Calculated properties

We ran DFT-LDA on a (100)-oriented ordered AlP<sub>0.2</sub>Sb<sub>0.8</sub> surface (space group I-4) (9.5-Å-thick slab) and found that its ionization potential (IP) is 4.82 eV. When a (010)-oriented CuFe<sub>2</sub>S<sub>3</sub> surface (space group Pnma) (4.8-Å-thick slab) is calculated with HISS, the ionization potential (IP) is 5.82 eV. When the (001) surface of CaMgF4 (space group C2/c) (7.8 Å film) is calculated with r2SCAN+D4, the ionization potential (IP) is 7.86 eV. We ran HISS+SOC on the neutral S vacancy (6-fold site) in a sheet of Sb<sub>2</sub>STe<sub>2</sub> (supercell of 40 atoms) (remark: doubtful: the cells may differ in a second way, such as a distortion that only some of them made, so their differences needn't come from the stated change) and found that its ionization potential (IP) is 5.86 eV. We ran r2SCAN meta-GGA on a (10-11)-oriented CaO surface (space group P6<sub>3</sub>/mmc) (8.3-Å-thick slab) and found that its ionization potential (IP) is 5.39 eV. When the (010) surface of Si2GeSn (space group Fmm2) (4.8 Å film, hydrogen-capped) is calculated with EV93, the ionization potential (IP) is 4.57 eV. We ran HSE06+D3 on an isolated sheet of ZrSnS<sub>3</sub>Se (space group Cm) (N = 2 layers) (remark: doubtful) and found that its ionization potential (IP) is 6.89 eV. When a sheet of LaAt3 is calculated with DFT-LDA, the ionization potential (IP) is 5.83 eV.